DFT results

We ran r2SCAN+rVV10 on HfZr₂Bi₃ (#63) and found that its bulk modulus is 95 GPa.
When CaCd₃Cl₈ (#166) is calculated with r2SCAN+rVV10, the energy above hull is 16 meV/atom, the cohesive energy is 3.15 eV/atom and the density is 3.61 g/cm³.